First-principles data

| Compound | Space group | Case | Functional | Remark | Result |
|---|---|---|---|---|---|
| Heusler InAg2Y | - | (110) face, slab thickness = 9.7 Å | HISS | - | density of states within about 0.2 eV of the Fermi level 0.422 states/eV per atom |
| SnCoRh2 | I4/mmm | (100) face, slab thickness = 8.0 Å | DFT (PBEsol) | - | density of states within about 0.2 eV of the Fermi level 1.445 states/eV per atom; spin polarisation near the Fermi level -52.32 %; largest spin moment on one atom 1.872 μB |
| Pt8Zr | I4/mmm | - | DFT (PBEsol) | - | density of states within about 0.2 eV of the Fermi level 0.909 states/eV per atom |
| ZnAgTi4 | - | (110)-oriented film, thickness ~8 Å, Li replacing the outermost Ag atoms | DFT (r2SCAN) | - | density of states within about 0.2 eV of the Fermi level 0.697 states/eV per atom; spin polarisation near the Fermi level 9.82 %; largest spin moment on one atom 1.222 μB |
| Ta5WMo4 | P4/mmm | (110) surface, 9.0 Å film | r²SCAN+D3(BJ) | doubtful | density of states within about 0.2 eV of the Fermi level 0.678 states/eV per atom |
| Mg4Au3As | R-3m | (10-10) surface, 4.0 Å film | DFT (PBEsol) | - | density of states within about 0.2 eV of the Fermi level 0.294 states/eV per atom |
| AuRhNb | I4mm | (110) face, slab thickness = 4.7 Å | DFT (PBEsol) | - | density of states within about 0.2 eV of the Fermi level 0.853 states/eV per atom |
| Al4AgCo2 | R3m | (11-20) face, slab thickness = 7.0 Å | DFT (r2SCAN) | - | density of states within about 0.2 eV of the Fermi level 0.486 states/eV per atom; spin polarisation near the Fermi level -27.61 %; largest spin moment on one atom 1.807 μB |
| InTeS2 | R-3m | (11-20) surface, 13.2 Å film | DFT (PBEsol) | - | density of states within about 0.2 eV of the Fermi level 0.275 states/eV per atom |
| TaGeSb | P4/nmm | (100) face, slab thickness = 5.6 Å | HISS+SOC | - | density of states within about 0.2 eV of the Fermi level 0.539 states/eV per atom |
| ZrCrCN | R3m | - | DFT (PBEsol) | not the ground state | density of states within about 0.2 eV of the Fermi level 0.599 states/eV per atom; mean Fermi velocity 2.946 10⁵ m/s; spin polarisation near the Fermi level 52.41 %; shear modulus (Hill average) 159.2 GPa; Young's modulus (Hill average) 389.4 GPa; elastic constant C11 443.1 GPa |
| LaAuIn | Pnma | (010) surface, 9.6 Å film | DFT (PBEsol) | - | density of states within about 0.2 eV of the Fermi level 0.581 states/eV per atom |